extra Si atom at an interstitial site near the SiO₂/Si₃N₄ interface, 2.4 Å inside amorphous Si₃N₄ from interface 1, 2×N + 1×O + 1×Si bonding in charge state +2, 2×N + 1×Si in charge state -2 / HISS (remark: one site in one model; shallow levels aren't counted; includes a wider rearrangement of the stack; the defect moves or rebonds away from this site; its depth differs with its charge) / stable charge with the Fermi level at the VBM of amorphous Si3N4 2 e / stable charge with the Fermi level at the CBM of amorphous Si3N4 -2 e